First-principles data

Nb4Ti2Ba4O13 (space group I4/mmm)
functional: a learned potential, on a structure that the potential relaxed and DFT didn't
volume of the MLFF-optimized structure without DFT optimization: 13.62 Å^3/atom
formation energy from a machine-learning potential on its own relaxed structure without DFT relaxation: -3.037 eV per atom
MLP-predicted formation energy with respect to competing phases for a structure relaxed by the MLP only, without DFT: 45 meV per atom

Nb3Lu6C8 (space group P-31m)
functional: a learned potential, on a structure that the potential relaxed and DFT didn't
volume of the MLFF-optimized structure without DFT optimization: 13.92 Å^3/atom
formation energy from a machine-learning potential on its own relaxed structure without DFT relaxation: -0.590 eV per atom
MLP-predicted formation energy with respect to competing phases for a structure relaxed by the MLP only, without DFT: 41 meV per atom

In5S8 (space group F-43m)
functional: a learned potential, on a structure that the potential relaxed and DFT didn't
volume of the MLFF-optimized structure without DFT optimization: 22.98 Å^3/atom
formation energy from a machine-learning potential on its own relaxed structure without DFT relaxation: -0.616 eV per atom
MLP-predicted formation energy with respect to competing phases for a structure relaxed by the MLP only, without DFT: 106 meV per atom

BiAs3O6 (space group I213)
functional: a learned potential, on a structure that the potential relaxed and DFT didn't
volume of the MLFF-optimized structure without DFT optimization: 21.59 Å^3/atom
formation energy from a machine-learning potential on its own relaxed structure without DFT relaxation: -1.266 eV per atom
MLP-predicted formation energy with respect to competing phases for a structure relaxed by the MLP only, without DFT: 98 meV per atom

ZrMgN2 (space group P3m1)
functional: a learned potential, on a structure that the potential relaxed and DFT didn't
volume of the MLFF-optimized structure without DFT optimization: 12.59 Å^3/atom
formation energy from a machine-learning potential on its own relaxed structure without DFT relaxation: -1.433 eV per atom
MLP-predicted formation energy with respect to competing phases for a structure relaxed by the MLP only, without DFT: 108 meV per atom

Al10ZnSc3BaSi2 (space group P4/mmm)
functional: a learned potential, on a structure that the potential relaxed and DFT didn't
volume of the MLFF-optimized structure without DFT optimization: 18.42 Å^3/atom
formation energy from a machine-learning potential on its own relaxed structure without DFT relaxation: -0.364 eV per atom
MLP-predicted formation energy with respect to competing phases for a structure relaxed by the MLP only, without DFT: 67 meV per atom

Ga16AuOs6Sc6 (space group Fm-3m)
functional: a learned potential, on a structure that the potential relaxed and DFT didn't
volume of the MLFF-optimized structure without DFT optimization: 16.57 Å^3/atom
formation energy from a machine-learning potential on its own relaxed structure without DFT relaxation: -0.477 eV per atom
MLP-predicted formation energy with respect to competing phases for a structure relaxed by the MLP only, without DFT: 40 meV per atom

Al4Cu9K (space group I4/mcm)
functional: a learned potential, on a structure that the potential relaxed and DFT didn't
volume of the MLFF-optimized structure without DFT optimization: 14.70 Å^3/atom
formation energy from a machine-learning potential on its own relaxed structure without DFT relaxation: -0.073 eV per atom
MLP-predicted formation energy with respect to competing phases for a structure relaxed by the MLP only, without DFT: 115 meV per atom

Sn2Ni2Sr3P4 (space group R-3m)
functional: a learned potential, on a structure that the potential relaxed and DFT didn't
volume of the MLFF-optimized structure without DFT optimization: 22.12 Å^3/atom
formation energy from a machine-learning potential on its own relaxed structure without DFT relaxation: -0.782 eV per atom
MLP-predicted formation energy with respect to competing phases for a structure relaxed by the MLP only, without DFT: 79 meV per atom

GaZnIO6 (space group P321)
functional: a learned potential, on a structure that the potential relaxed and DFT didn't
volume of the MLFF-optimized structure without DFT optimization: 10.59 Å^3/atom
formation energy from a machine-learning potential on its own relaxed structure without DFT relaxation: -1.233 eV per atom
MLP-predicted formation energy with respect to competing phases for a structure relaxed by the MLP only, without DFT: -21 meV per atom

Bi2Na3O6 (space group C2)
functional: a learned potential, on a structure that the potential relaxed and DFT didn't
volume of the MLFF-optimized structure without DFT optimization: 14.56 Å^3/atom
formation energy from a machine-learning potential on its own relaxed structure without DFT relaxation: -1.345 eV per atom
MLP-predicted formation energy with respect to competing phases for a structure relaxed by the MLP only, without DFT: 53 meV per atom

RuW9As8 (space group P4/m)
functional: a learned potential, on a structure that the potential relaxed and DFT didn't
volume of the MLFF-optimized structure without DFT optimization: 16.61 Å^3/atom
formation energy from a machine-learning potential on its own relaxed structure without DFT relaxation: -0.028 eV per atom
MLP-predicted formation energy with respect to competing phases for a structure relaxed by the MLP only, without DFT: 124 meV per atom

Ni5TaSe2 (space group I4/mmm)
functional: a learned potential, on a structure that the potential relaxed and DFT didn't
volume of the MLFF-optimized structure without DFT optimization: 14.83 Å^3/atom
formation energy from a machine-learning potential on its own relaxed structure without DFT relaxation: -0.354 eV per atom
MLP-predicted formation energy with respect to competing phases for a structure relaxed by the MLP only, without DFT: 25 meV per atom

CoW10Si (space group P4mm)
functional: a learned potential, on a structure that the potential relaxed and DFT didn't
volume of the MLFF-optimized structure without DFT optimization: 15.10 Å^3/atom
formation energy from a machine-learning potential on its own relaxed structure without DFT relaxation: 0.038 eV per atom
MLP-predicted formation energy with respect to competing phases for a structure relaxed by the MLP only, without DFT: 135 meV per atom

W9C8O2 (space group R-3m)
functional: a learned potential, on a structure that the potential relaxed and DFT didn't
volume of the MLFF-optimized structure without DFT optimization: 10.46 Å^3/atom
formation energy from a machine-learning potential on its own relaxed structure without DFT relaxation: -0.468 eV per atom
MLP-predicted formation energy with respect to competing phases for a structure relaxed by the MLP only, without DFT: 17 meV per atom

Ru4Zr5 (space group I-43m)
functional: a learned potential, on a structure that the potential relaxed and DFT didn't
volume of the MLFF-optimized structure without DFT optimization: 17.72 Å^3/atom
formation energy from a machine-learning potential on its own relaxed structure without DFT relaxation: -0.571 eV per atom
MLP-predicted formation energy with respect to competing phases for a structure relaxed by the MLP only, without DFT: 58 meV per atom

V2OF8 (space group P1)
functional: a learned potential, on a structure that the potential relaxed and DFT didn't
volume of the MLFF-optimized structure without DFT optimization: 12.45 Å^3/atom
formation energy from a machine-learning potential on its own relaxed structure without DFT relaxation: -2.631 eV per atom
MLP-predicted formation energy with respect to competing phases for a structure relaxed by the MLP only, without DFT: 13 meV per atom

CuHg2 (space group P4/mbm)
functional: a learned potential, on a structure that the potential relaxed and DFT didn't
volume of the MLFF-optimized structure without DFT optimization: 18.87 Å^3/atom
formation energy from a machine-learning potential on its own relaxed structure without DFT relaxation: 0.132 eV per atom
MLP-predicted formation energy with respect to competing phases for a structure relaxed by the MLP only, without DFT: 132 meV per atom

Na8Ca2Zr26N39 (space group P1)
functional: a learned potential, on a structure that the potential relaxed and DFT didn't
volume of the MLFF-optimized structure without DFT optimization: 13.37 Å^3/atom
formation energy from a machine-learning potential on its own relaxed structure without DFT relaxation: -1.512 eV per atom
MLP-predicted formation energy with respect to competing phases for a structure relaxed by the MLP only, without DFT: 47 meV per atom

W4VC5 (space group P6_3/mmc)
functional: a learned potential, on a structure that the potential relaxed and DFT didn't
volume of the MLFF-optimized structure without DFT optimization: 10.00 Å^3/atom
formation energy from a machine-learning potential on its own relaxed structure without DFT relaxation: -0.215 eV per atom
MLP-predicted formation energy with respect to competing phases for a structure relaxed by the MLP only, without DFT: 43 meV per atom

BiBa2KSe (space group Pnma)
functional: a learned potential, on a structure that the potential relaxed and DFT didn't
volume of the MLFF-optimized structure without DFT optimization: 42.29 Å^3/atom
formation energy from a machine-learning potential on its own relaxed structure without DFT relaxation: -1.361 eV per atom
MLP-predicted formation energy with respect to competing phases for a structure relaxed by the MLP only, without DFT: 114 meV per atom

Mg2HgZnO4 (space group Pmn21)
functional: a learned potential, on a structure that the potential relaxed and DFT didn't
volume of the MLFF-optimized structure without DFT optimization: 12.88 Å^3/atom
formation energy from a machine-learning potential on its own relaxed structure without DFT relaxation: -2.023 eV per atom
MLP-predicted formation energy with respect to competing phases for a structure relaxed by the MLP only, without DFT: 103 meV per atom

Ti7K2O7 (space group P3)
functional: a learned potential, on a structure that the potential relaxed and DFT didn't
volume of the MLFF-optimized structure without DFT optimization: 14.71 Å^3/atom
formation energy from a machine-learning potential on its own relaxed structure without DFT relaxation: -2.315 eV per atom
MLP-predicted formation energy with respect to competing phases for a structure relaxed by the MLP only, without DFT: 100 meV per atom

Zr4C2ONH (space group R3m)
functional: a learned potential, on a structure that the potential relaxed and DFT didn't
volume of the MLFF-optimized structure without DFT optimization: 11.75 Å^3/atom
formation energy from a machine-learning potential on its own relaxed structure without DFT relaxation: -1.616 eV per atom
MLP-predicted formation energy with respect to competing phases for a structure relaxed by the MLP only, without DFT: 68 meV per atom